First-principles data

Within r²SCAN+D4, orthorhombic RhTeCl (No. 59) is found to have an exfoliation energy of 18.5 meV/Å².

2H-molybdenum diselenide (No. 194) was studied in r²SCAN+D4, where its exfoliation energy equals 19.7 meV/Å².

Within r²SCAN+rVV10, ZnCl2 (R-3m) is found to have an exfoliation energy of 13.0 meV/Å².

Within rev-vdW-DF2, TiNbS6 (Pm) is found to have an exfoliation energy of 23.8 meV/Å².

YSeCl (Pmmn) was studied in r²SCAN+D4, where its exfoliation energy equals 10.5 meV/Å².

Ca(ClO2)2 (Ccce) was studied in r²SCAN+rVV10, where its exfoliation energy equals 21.5 meV/Å².

Within r²SCAN+rVV10, monoclinic PdBeLiBr5 (No. 6) is found to have an exfoliation energy of 14.0 meV/Å².

trigonal Ta2BSe2 (No. 164) was studied in optB86b-vdW, where its exfoliation energy equals 26.2 meV/Å².

Within optB86b-vdW, monoclinic indium monosulfide (InS) (No. 12) is found to have an exfoliation energy of 29.0 meV/Å².

tetragonal thorium nitride iodide (ThNI) (No. 129) was studied in r²SCAN+D4, where its exfoliation energy equals 13.2 meV/Å².

Within r²SCAN+rVV10, triclinic Zr2Te4O11Cl2 (No. 2) is found to have an exfoliation energy of 33.5 meV/Å².

Within r²SCAN+rVV10, rhombohedral TaIn2Se2 (No. 160) is found to have an exfoliation energy of 43.7 meV/Å².

hexagonal NbHS2 (No. 194) was studied in rev-vdW-DF2, where its exfoliation energy equals 21.7 meV/Å².

LiOH (P4/nmm) was studied in r²SCAN+rVV10, where its exfoliation energy equals 20.1 meV/Å².

rhombohedral BiClF2 (No. 160) was studied in vdW-DF-cx, where its exfoliation energy equals 34.7 meV/Å².

LuHCl2 (R3m) was studied in r²SCAN+rVV10, where its exfoliation energy equals 13.6 meV/Å².